First-principles data

## iron trialuminide (space group No. 136)
r2SCAN results
E_f: -0.2 eV/atom
experiment: FeAl3 (C2/m): formation enthalpy -105 kJ/mol (298 K)